Calculated properties

Q: What does r2SCAN+U give for NiVF6 (P-1, No. 2)?
A: The phonon free energy at 50 K is 57 meV/atom, the phonon free energy at 100 K is 56 meV/atom, the phonon free energy at 200 K is 45 meV/atom, the phonon free energy at 298 K is 27 meV/atom, the phonon free energy at 600 K is -68 meV/atom and the phonon free energy at 1000 K is -250 meV/atom.

Task: estimate the r2SCAN+rVV10 result for Al2Te5 (C2/m, No. 12) (at 300 kelvin).
Answer: ω at 50% κph accumulation 38 cm^-1 and ω at 90% κph accumulation 105 cm^-1